HSEsol run on SrTcO3, (110) film, film thickness ~10 Å, plane indexed on the ordered lattice, S replacing the outermost O atoms finished: EA = 3.7 eV